Simulation summary

With revTPSS, we obtain for an interstitial He atom in Nb4Zr2Sc4GeC8 (P2/m) (remark: in a cell of 38 atoms) a He binding energy (one added atom) of -0.75 eV and an effective volume of one added helium atom of 3.9 Å^3.